DFT results

When W substituting for Ta in CrTaO4 (Cmmm) (1 in 4) is calculated with PBEsol, the density of states within about 0.4 eV of the Fermi level is 0.196 states/eV per atom, the spin polarisation near the Fermi level is 47.64 %, the net spin moment of the cell is 12.07 μB and the largest spin moment on one atom is 2.742 μB.